When RbAu2SbSe4 (space group I222) (at p = 1.5 GPa) is calculated with DFT-LDA, the volume is 26.7 Å³/atom.
When TiNbAl (space group P63/mmc) is calculated with HSE, the volume is 16.5 Å³/atom.